{"formula": "B6P2AsSb3", "sg": "P3m1", "xc": "PBEsol", "remark": "doubtful: the gap is so narrow that the bands may be crossed or inverted", "calculated direct gap Eg,dir [eV]": 0.714}
{"formula": "ordered Mg0.6Hg0.4O", "sg": "No. 166", "xc": "r2SCAN", "calculated direct gap Eg,dir [eV]": 0.954}
{"formula": "Cu4TiTe4", "sg": "I-42m", "case": "+0.75% uniaxial strain along [110]", "xc": "HSE06", "calculated direct gap Eg,dir [eV]": 1.845}
{"formula": "SrBaSi", "sg": "No. 216", "xc": "LC-ωPBE", "calculated direct gap Eg,dir [eV]": 4.607}
{"formula": "Al3YO6", "sg": "No. 146", "case": "+2.25% uniaxial strain along [0001]", "xc": "WC", "calculated direct gap Eg,dir [eV]": 5.174}
{"formula": "Li2SrCaSb2", "sg": "P-3m1", "xc": "GW (G0W0 from PBEsol)", "calculated direct gap Eg,dir [eV]": 1.987}
{"formula": "GaCd2AgTe4", "sg": "No. 121", "xc": "evGW0@PBEsol", "calculated direct gap Eg,dir [eV]": 1.188}
{"formula": "Te", "sg": "P3121", "case": "-0.5% uniaxial strain along [0001]", "xc": "GW (G0W0 from r2SCAN)", "calculated direct gap Eg,dir [eV]": 1.157, "observed": "unstrained Te (hexagonal, P3121): band gap = 0.34 eV"}